Relaxed structures from a DFT study of these cases:
- a Si dangling bond (backed by three O) with B in place of the Si near the interface of SiO2 on Si0.5Ge0.5(001) strained to Si
- a Si dangling bond (backed by three O) near the interface of SiO2 on Si0.5Ge0.5(001) strained to Si

They can include metastable forms and reference structures, such as a clean host or a free molecule. Learned potentials proposed many of the starting structures, and made any amorphous part.

A periodic cell (BGe44H5O69Si88, charge -2), relaxed in r2SCAN:
207
Lattice="10.8886 0 0 0 10.8886 0 0.5626 0.159 30.5215" pbc="T T T"
O 2.87 8.145 0.098
O 8.387 2.666 0.207
Si 4.399 4.149 0.644
Si 1.697 7.086 0.595
Si 3.933 9.306 0.625
Si 1.362 1.203 0.684
Si 7.535 7.355 0.747
Si 9.182 9.1 0.704
Si 7.287 1.554 0.75
Si 9.46 3.752 0.852
Si 2.786 5.375 1.86
Ge 5.633 8.217 1.917
Si 8.33 5.481 1.977
Ge 0.151 8.236 1.968
Si 2.826 10.856 2.01
Ge 5.737 2.809 2.05
Si 8.284 10.801 2.069
Ge 0.092 2.552 2.161
Ge 4.205 6.753 3.293
Ge 4.231 1.383 3.357
Si 1.53 4.033 3.365
Ge 9.72 6.782 3.422
Si 1.505 9.543 3.44
Si 7.048 4.159 3.47
Si 6.899 9.534 3.454
Ge 9.59 1.231 3.568
Si 2.886 8.161 4.734
Si 2.892 2.755 4.775
Ge 0.176 5.355 4.83
Ge 5.567 5.42 4.822
Si 8.312 8.188 4.772
Si 8.32 2.762 4.853
Ge 0.145 10.786 4.93
Ge 5.551 10.871 4.853
Ge 1.561 1.368 6.221
Ge 6.975 1.375 6.244
Si 4.198 4.067 6.226
Ge 1.583 6.783 6.199
Ge 6.994 6.815 6.217
Si 4.165 9.489 6.211
Si 9.668 4.044 6.26
Si 9.609 9.459 6.269
Ge 5.588 2.76 7.643
Si 2.875 5.394 7.63
Si 8.302 5.384 7.605
Ge 0.158 8.149 7.623
Ge 5.586 8.203 7.625
Si 2.847 10.826 7.614
Si 8.291 10.839 7.63
Ge 0.168 2.733 7.661
Ge 4.182 1.34 9.009
Si 6.997 4.076 9.047
Ge 9.646 6.752 9.022
Si 1.523 9.505 9.035
Ge 9.632 1.332 9.057
Si 1.562 4.066 9.053
Ge 4.202 6.792 9.052
Si 6.961 9.532 9.05
Si 2.896 2.733 10.442
Ge 11.041 5.366 10.446
Si 2.862 8.199 10.441
Si 8.309 8.162 10.387
Ge 5.559 10.868 10.436
Si 8.312 2.746 10.461
Ge 5.612 5.394 10.459
Ge 11.03 10.815 10.464
Ge 1.573 1.334 11.845
Ge 1.557 6.761 11.841
Si 9.604 9.46 11.82
Si 4.169 9.558 11.846
Ge 6.931 1.383 11.869
Si 4.231 4.051 11.864
Si 9.666 4.053 11.877
Ge 7.019 6.796 11.86
Ge 11.084 2.723 13.249
Si 2.92 5.389 13.244
Ge 10.973 8.105 13.207
Ge 5.596 8.241 13.189
Si 8.233 10.785 13.172
Si 8.345 5.397 13.279
Si 2.871 10.867 13.316
Ge 5.574 2.782 13.372
Ge 9.618 1.238 14.498
Ge 4.269 6.843 14.617
Si 1.467 9.433 14.56
Si 1.605 4.066 14.653
Si 7.031 4.14 14.747
Si 6.924 9.531 14.675
Ge 4.172 1.385 14.825
Ge 9.646 6.765 14.76
Si 10.936 10.702 15.86
Si 8.386 2.647 15.962
Si 2.808 8.158 15.969
Ge 11.142 5.378 16.095
Ge 5.822 5.706 16.114
Si 8.276 8.231 16.08
Si 3.033 2.992 16.216
Ge 5.628 10.88 16.182
O 1.083 0.85 16.604
Si 10.093 3.592 17.243
Si 7.331 1.157 17.422
Si 4.24 4.603 17.355
Si 1.84 6.574 17.406
Si 3.988 9.585 17.363
Si 9.443 9.745 17.372
Si 0.819 1.987 17.723
O 2.313 2.637 17.715
Ge 6.952 7.179 17.774
O 3.081 5.633 17.941
O 8.424 10.922 17.944
H 3.083 10.529 18.079
O 5.032 3.973 18.642
H 9.672 3.982 18.603
O 6.832 2.006 18.739
O 1.13 7.205 18.743
O 10.01 8.966 18.718
Si 5.35 8.547 18.904
O 0.374 1.209 19.081
Si 6.347 3.409 19.38
O 7.574 4.479 19.439
O 9.618 6.424 19.511
Si 10.659 7.68 19.465
Si 8.026 6.04 19.646
O 5.925 9.863 19.746
O 4.798 7.533 20.095
Si 10.951 1.253 20.655
O 5.879 3.126 20.894
O 9.358 1.195 21.013
O 11.07 8.161 20.968
O 0.681 2.632 21.204
O 7.738 6.348 21.238
Si 5.642 10.438 21.233
O 4.654 0.826 21.314
O 0.72 10.802 21.312
O 3.274 3.028 21.501
Si 4.727 2.389 21.74
Si 4.595 7.701 21.694
O 7.05 10.92 21.841
O 1.585 5.011 21.937
Si 10.947 9.454 21.932
Si 8.604 0.275 22.124
Si 1.801 3.389 22.077
O 3.065 7.306 22.052
O 4.941 9.242 22.086
O 9.363 9.733 22.172
O 5.565 6.738 22.559
Si 7.063 6.143 22.695
Si 2.329 6.115 22.861
O 7.018 4.582 23.158
O 5.195 2.592 23.282
O 0.774 9.187 23.354
O 8.721 0.994 23.56
O 1.571 2.85 23.581
O 3.471 5.27 23.635
O 7.841 6.974 23.854
O 1.338 6.731 23.979
Si 6.208 3.546 24.117
H 2.026 3.261 24.325
Si 0.707 8.109 24.553
Si 8.067 1.221 25.013
O 7.18 2.577 24.968
O 10.074 7.816 24.955
O 5.365 4.443 25.173
Si 3.921 5.156 25.173
Si 8.614 7.228 25.255
O 7.169 10.803 25.416
O 2.777 4.203 25.823
O 3.974 6.624 25.833
O 1.5 8.666 25.833
O 9.298 1.457 26.029
O 8.757 5.807 26.036
O 7.864 8.342 26.173
O 5.351 8.896 26.251
Si 6.829 9.569 26.432
O 0.747 2.737 26.628
Si 4.434 7.729 26.931
Si 10.172 2.227 27.147
Si 2.027 3.591 27.122
B 1.916 8.998 27.1
O 9.351 3.591 27.532
Si 8.95 5.175 27.525
O 3.118 8.477 27.539
O 3.089 2.638 27.875
O 5.217 4.206 27.9
O 1.165 9.846 27.869
O 6.907 10.202 27.921
O 5.308 6.889 28.026
O 1.605 4.833 28.05
O 5.371 1.478 28.215
O 10.147 6.021 28.25
O 10.462 1.112 28.29
O 7.535 5.379 28.273
Si 4.56 2.845 28.524
Si 5.956 5.498 28.585
Si 6.144 0.267 28.997
Si 11.172 10.683 28.962
Si 0.577 5.54 29.084
O 10.066 9.707 29.637
O 1.398 6.745 29.777
H 7.775 7.262 29.842
O 5.089 10.24 29.812
O 7.237 0.969 29.942
O 4.484 3.126 30.108
O 10.962 4.44 30.133
O 1.203 0.292 30.181
O 5.724 5.415 30.186
H 2.496 2.377 30.326

A periodic cell (BGe44H5O69Si88), relaxed in r2SCAN:
207
Lattice="10.8886 0 0 0 10.8886 0 0.5626 0.159 30.5215" pbc="T T T"
O 2.871 8.135 0.119
O 8.381 2.661 0.219
Si 4.399 4.145 0.618
Si 1.693 7.069 0.577
Si 3.941 9.301 0.607
Si 1.353 1.184 0.657
Si 7.281 1.541 0.734
Si 7.534 7.334 0.722
Si 9.189 9.088 0.689
Si 9.466 3.749 0.829
Si 2.794 5.371 1.856
Ge 5.64 8.202 1.905
Ge 5.732 2.799 2.034
Si 8.336 5.479 1.974
Ge 0.155 8.22 1.962
Si 2.829 10.854 1.998
Ge 0.105 2.556 2.143
Si 8.29 10.8 2.061
Ge 4.234 1.376 3.344
Ge 4.214 6.746 3.282
Si 1.529 4.035 3.363
Ge 9.726 6.775 3.417
Si 1.504 9.54 3.428
Si 6.897 9.53 3.446
Ge 9.61 1.229 3.544
Si 7.037 4.151 3.459
Si 2.891 8.156 4.731
Si 2.896 2.746 4.774
Si 8.329 2.746 4.842
Ge 0.182 5.364 4.83
Ge 5.564 5.421 4.816
Si 8.316 8.176 4.779
Ge 5.553 10.878 4.845
Ge 0.148 10.79 4.922
Ge 1.555 1.368 6.215
Ge 6.971 1.377 6.237
Si 9.672 4.048 6.248
Si 4.202 4.069 6.224
Ge 1.579 6.792 6.197
Ge 6.981 6.812 6.211
Si 4.171 9.496 6.203
Si 9.618 9.465 6.267
Ge 5.592 2.758 7.648
Si 2.88 5.407 7.635
Si 8.308 5.394 7.609
Ge 0.16 8.148 7.631
Ge 5.587 8.202 7.627
Si 2.85 10.839 7.615
Si 8.299 10.852 7.639
Ge 0.17 2.73 7.661
Ge 4.187 1.345 9.01
Ge 9.656 6.752 9.027
Si 1.52 9.514 9.038
Ge 9.643 1.337 9.062
Si 1.556 4.071 9.052
Si 6.991 4.084 9.053
Ge 4.213 6.797 9.055
Si 6.957 9.538 9.051
Si 2.896 2.735 10.446
Si 2.864 8.2 10.45
Si 8.309 8.16 10.393
Ge 5.56 10.883 10.448
Si 8.314 2.747 10.47
Ge 5.612 5.409 10.471
Ge 11.041 5.373 10.455
Ge 11.035 10.831 10.474
Ge 1.547 6.774 11.847
Si 9.604 9.472 11.819
Ge 1.568 1.351 11.857
Ge 6.922 1.397 11.877
Si 4.229 4.063 11.87
Si 9.67 4.059 11.887
Ge 7.014 6.809 11.871
Si 4.177 9.565 11.859
Ge 10.967 8.111 13.217
Ge 5.595 8.242 13.207
Si 8.228 10.8 13.178
Ge 11.077 2.723 13.271
Si 2.917 5.407 13.258
Si 8.349 5.411 13.293
Si 2.873 10.883 13.329
Ge 5.57 2.789 13.381
Ge 9.611 1.243 14.511
Ge 4.274 6.846 14.631
Si 1.464 9.44 14.565
Si 1.599 4.075 14.663
Si 6.923 9.538 14.682
Ge 4.18 1.39 14.835
Si 7.027 4.146 14.753
Ge 9.649 6.774 14.772
Si 10.941 10.718 15.874
Si 8.382 2.654 15.977
Si 2.806 8.161 15.977
Ge 11.137 5.382 16.11
Ge 5.823 5.713 16.131
Si 8.276 8.237 16.093
Si 3.031 2.994 16.228
Ge 5.623 10.88 16.196
O 1.089 0.882 16.586
Si 10.09 3.598 17.261
Si 7.324 1.164 17.438
Si 4.241 4.602 17.37
Si 1.835 6.581 17.419
Si 3.981 9.588 17.377
Si 9.45 9.752 17.388
Si 0.818 1.993 17.736
O 2.31 2.65 17.72
Ge 6.952 7.191 17.789
O 3.077 5.634 17.928
O 8.421 10.928 17.931
H 3.062 10.544 18.058
O 5.032 3.973 18.648
H 9.662 3.997 18.614
O 6.826 2.011 18.744
O 1.13 7.215 18.746
O 10.015 8.969 18.72
Si 5.345 8.557 18.922
O 0.362 1.19 19.068
Si 6.346 3.414 19.398
O 7.571 4.486 19.421
O 9.618 6.429 19.502
Si 10.661 7.685 19.482
Si 8.032 6.04 19.658
O 5.921 9.877 19.741
O 4.8 7.533 20.095
Si 10.955 1.251 20.655
O 5.882 3.136 20.906
O 9.363 1.198 21.011
O 11.07 8.166 20.976
O 0.694 2.639 21.165
O 7.737 6.345 21.238
Si 5.644 10.447 21.239
O 4.658 0.835 21.311
O 0.728 10.803 21.309
O 3.278 3.038 21.5
Si 4.596 7.703 21.701
Si 4.726 2.394 21.751
O 7.057 10.923 21.833
O 1.584 5.018 21.925
Si 10.953 9.462 21.944
O 3.066 7.309 22.047
Si 8.608 0.281 22.128
Si 1.798 3.395 22.063
O 4.945 9.244 22.081
O 9.369 9.74 22.177
O 5.568 6.739 22.559
Si 7.064 6.141 22.702
Si 2.328 6.116 22.856
O 7.021 4.581 23.161
O 5.197 2.592 23.291
O 0.781 9.191 23.361
O 8.72 1.004 23.561
O 1.548 2.849 23.56
O 3.472 5.267 23.625
O 7.85 6.974 23.849
O 1.343 6.732 23.978
Si 6.212 3.546 24.124
H 2.007 3.249 24.306
Si 0.712 8.107 24.556
Si 8.063 1.218 25.013
O 7.181 2.577 24.98
O 10.08 7.814 24.965
O 5.367 4.447 25.176
Si 3.919 5.152 25.163
Si 8.62 7.225 25.251
O 7.164 10.797 25.409
O 2.779 4.191 25.811
O 3.965 6.616 25.834
O 1.505 8.664 25.84
O 9.29 1.438 26.043
O 8.757 5.8 26.032
O 7.862 8.332 26.172
O 5.346 8.89 26.247
Si 6.828 9.559 26.416
O 0.745 2.722 26.623
Si 4.431 7.723 26.923
Si 10.17 2.216 27.143
Si 2.027 3.579 27.103
B 1.92 8.987 27.103
O 9.356 3.584 27.54
Si 8.949 5.166 27.514
O 3.12 8.469 27.55
O 3.084 2.628 27.871
O 5.217 4.198 27.901
O 1.166 9.829 27.887
O 6.908 10.19 27.912
O 1.607 4.82 28.04
O 5.307 6.885 28.025
O 5.375 1.476 28.222
O 10.468 1.11 28.303
O 7.539 5.372 28.277
O 10.14 6.016 28.253
Si 4.554 2.84 28.511
Si 5.957 5.495 28.569
Si 6.146 0.255 28.976
Si 11.16 10.668 28.954
Si 0.578 5.53 29.06
O 10.044 9.688 29.63
O 1.398 6.732 29.772
H 7.787 7.245 29.819
O 5.091 10.232 29.805
O 7.24 0.939 29.943
O 4.464 3.122 30.104
O 10.973 4.434 30.128
O 1.162 0.245 30.22
O 5.728 5.412 30.18
H 2.481 2.332 30.27

A periodic cell (BGe44H5O69Si88), relaxed in HSE06:
207
Lattice="10.8886 0 0 0 10.8886 0 0.5626 0.159 30.5215" pbc="T T T"
O 2.878 8.127 0.137
O 8.378 2.66 0.239
Si 4.405 4.155 0.619
Si 1.702 7.061 0.589
Si 3.944 9.293 0.623
Si 1.357 1.171 0.665
Si 7.282 1.536 0.743
Si 7.544 7.331 0.743
Si 9.197 9.088 0.698
Si 9.463 3.746 0.844
Si 2.806 5.375 1.869
Ge 5.646 8.196 1.919
Ge 5.728 2.795 2.037
Si 8.337 5.475 1.993
Ge 0.158 8.214 1.97
Si 2.822 10.838 2.011
Ge 0.113 2.55 2.147
Si 8.291 10.796 2.069
Ge 4.23 1.371 3.347
Ge 4.218 6.746 3.296
Si 1.538 4.032 3.366
Ge 9.729 6.772 3.428
Si 1.504 9.53 3.442
Ge 9.613 1.226 3.55
Si 7.034 4.147 3.466
Si 6.902 9.527 3.454
Si 2.893 8.153 4.741
Si 2.898 2.743 4.779
Si 8.329 2.744 4.844
Ge 0.188 5.358 4.832
Ge 5.565 5.417 4.825
Si 8.319 8.175 4.784
Ge 5.553 10.876 4.847
Ge 0.147 10.786 4.928
Ge 1.556 1.365 6.218
Ge 6.973 1.373 6.239
Si 9.673 4.046 6.248
Si 4.201 4.065 6.229
Ge 1.583 6.785 6.203
Ge 6.984 6.809 6.215
Si 4.171 9.495 6.207
Si 9.616 9.462 6.272
Ge 5.593 2.755 7.647
Si 2.882 5.402 7.64
Si 8.311 5.39 7.609
Ge 0.161 8.144 7.631
Ge 5.588 8.201 7.628
Si 2.852 10.835 7.617
Si 8.299 10.849 7.641
Ge 0.169 2.728 7.661
Ge 4.187 1.344 9.01
Ge 9.656 6.75 9.027
Si 1.521 9.511 9.036
Ge 9.642 1.335 9.063
Si 1.557 4.068 9.052
Si 6.994 4.081 9.051
Ge 4.213 6.796 9.056
Si 6.958 9.537 9.052
Si 2.896 2.733 10.442
Si 2.862 8.2 10.448
Si 8.309 8.159 10.39
Ge 5.561 10.882 10.447
Si 8.312 2.746 10.468
Ge 5.615 5.406 10.467
Ge 11.043 5.372 10.453
Ge 11.036 10.828 10.47
Ge 1.547 6.774 11.847
Si 9.604 9.47 11.813
Ge 1.57 1.347 11.852
Ge 6.922 1.397 11.877
Si 4.229 4.061 11.863
Si 9.667 4.059 11.881
Ge 7.014 6.808 11.867
Si 4.173 9.566 11.854
Ge 10.964 8.113 13.215
Ge 5.59 8.241 13.198
Si 8.23 10.794 13.171
Ge 11.076 2.722 13.26
Si 2.921 5.405 13.25
Si 8.348 5.41 13.285
Si 2.872 10.881 13.324
Ge 5.566 2.788 13.376
Ge 9.614 1.242 14.501
Si 1.599 4.074 14.648
Ge 4.271 6.847 14.624
Si 1.465 9.443 14.562
Si 7.024 4.148 14.742
Si 6.919 9.536 14.671
Ge 4.175 1.388 14.83
Ge 9.643 6.774 14.765
Si 10.939 10.717 15.868
Si 8.379 2.654 15.955
Si 2.805 8.16 15.972
Ge 11.138 5.381 16.089
Ge 5.823 5.716 16.123
Si 8.261 8.232 16.085
Si 3.02 2.994 16.218
Ge 5.622 10.877 16.185
O 1.076 0.867 16.607
Si 10.084 3.6 17.235
Si 7.324 1.167 17.419
Si 4.235 4.601 17.355
Si 1.832 6.577 17.406
Si 3.983 9.586 17.369
Si 9.439 9.748 17.367
Si 0.808 1.998 17.733
O 2.297 2.655 17.703
Ge 6.946 7.187 17.79
O 3.074 5.633 17.91
O 8.421 10.93 17.906
H 3.066 10.544 18.044
O 5.035 3.974 18.625
H 9.644 4.013 18.578
O 6.828 2.023 18.718
O 1.117 7.209 18.726
O 10.008 8.959 18.688
Si 5.338 8.559 18.922
O 0.352 1.23 19.08
Si 6.341 3.415 19.382
O 7.565 4.486 19.422
O 9.613 6.436 19.505
Si 10.656 7.689 19.466
Si 8.032 6.036 19.663
O 5.908 9.877 19.739
O 4.794 7.54 20.096
Si 10.948 1.272 20.664
O 5.864 3.128 20.882
O 11.073 8.19 20.948
O 9.359 1.212 21.024
O 0.683 2.654 21.186
O 7.741 6.336 21.242
Si 5.64 10.447 21.236
O 4.655 0.831 21.311
O 0.724 10.82 21.303
O 3.268 3.031 21.507
Si 4.719 2.391 21.742
Si 4.599 7.707 21.701
O 7.057 10.918 21.82
O 1.587 5.021 21.944
Si 10.952 9.475 21.926
O 3.074 7.306 22.05
Si 8.604 0.28 22.124
Si 1.796 3.4 22.077
O 4.944 9.247 22.08
O 9.369 9.744 22.157
O 5.581 6.753 22.554
Si 7.068 6.143 22.704
Si 2.332 6.125 22.865
O 7.008 4.587 23.165
O 5.2 2.592 23.275
O 0.773 9.199 23.344
O 8.708 0.982 23.565
O 1.55 2.853 23.571
O 3.47 5.277 23.637
O 7.859 6.968 23.853
O 1.351 6.754 23.98
Si 6.204 3.543 24.117
H 2.005 3.251 24.317
Si 0.712 8.128 24.547
Si 8.058 1.218 25.014
O 7.176 2.574 24.964
O 10.085 7.826 24.957
O 5.352 4.425 25.175
Si 3.915 5.147 25.171
Si 8.628 7.236 25.251
O 7.158 10.808 25.43
O 2.768 4.199 25.819
O 3.976 6.606 25.841
O 1.499 8.701 25.826
O 9.287 1.454 26.032
O 8.774 5.82 26.042
O 7.868 8.347 26.163
O 5.353 8.881 26.255
Si 6.826 9.562 26.424
O 0.75 2.714 26.634
Si 4.432 7.718 26.924
Si 10.17 2.217 27.138
Si 2.027 3.575 27.11
B 1.919 8.999 27.091
O 9.363 3.589 27.533
Si 8.959 5.172 27.516
O 3.114 8.467 27.529
O 3.096 2.634 27.869
O 5.24 4.191 27.908
O 1.17 9.827 27.89
O 6.894 10.187 27.923
O 5.301 6.877 28.029
O 1.604 4.802 28.058
O 10.457 1.097 28.287
O 5.372 1.476 28.251
O 7.547 5.383 28.273
O 10.149 6.01 28.264
Si 4.559 2.846 28.52
Si 5.967 5.494 28.57
Si 6.146 0.252 28.993
Si 11.159 10.668 28.951
Si 0.581 5.52 29.074
O 10.054 9.69 29.642
O 1.411 6.71 29.79
H 7.802 7.231 29.842
O 5.098 10.232 29.831
O 7.243 0.933 29.955
O 4.45 3.147 30.105
O 10.963 4.439 30.146
O 1.159 0.263 30.206
O 5.742 5.412 30.181
H 2.526 2.313 30.299
